Computed values

crystal, space group, method, remark, result, experiment
orthorhombic La₂TiO₅, -, r2SCAN, -, theoretical density 5.44 g/cm3; energy relative to competing phases -24 meV per atom; cohesive energy Ec 7.02 eV/atom, density = 5500 kg/m³
zircon-type ScVO₄, I4₁/amd, r2SCAN, -, heat of formation -3.14 eV/atom, -
Cu3Tc on amorphous ZrO2, -, r2SCAN, a learned potential made the glass, work function Φ of the detached electrode 4.22 eV; work of adhesion Wad for rigid separation 1.28 J/m², -
fcc lead(111)/tetragonal gold(I) iodide (001), -, r²SCAN+rVV10, -, d_min (film–substrate) 3.69 Å; interface dipole -0.158 eV, -